ZrHfO4 (space group Pc, #7), hafnium-site strontium complexed with hafnium-site strontium, polar orthorhombic phase, Hf and Zr in alternate (001) planes, charge -1, spin 1/2, about C1 symmetry, nucleus: Hf with 7 O at 2.04 to 2.28 Å, 3.11 Å from the atom with the most spin by hybrid DFT (HSE06) (remark: this charge is never the stable one; the isotropic part lacks core polarization) => ¹⁷⁷Hf principal hyperfine coupling constant (smallest in magnitude) -4.92 MHz, ¹⁷⁷Hf principal hyperfine coupling constant (middle by magnitude) -5.05 MHz, hafnium-177 hyperfine interaction tensor eigenvalue farthest from zero -5.76 MHz
monoclinic HfO2, hafnium-site tungsten complexed with a vacant oxygen site, charge 0, spin 1, on the O site with 4 Hf at a mean 2.20 Å, about C1 symmetry, nucleus: Hf with 6 O at 2.06 to 2.19 Å, 3.32 Å from the atom with the most spin by hybrid DFT (HSE06) (remark: hardly checked against measurements for such a metal; the isotropic part lacks core polarization) => ¹⁷⁷Hf principal hyperfine coupling constant (smallest in magnitude) -15.3 MHz, ¹⁷⁷Hf principal hyperfine coupling constant (middle by magnitude) -15.6 MHz, hafnium-177 hyperfine interaction tensor eigenvalue farthest from zero -18.3 MHz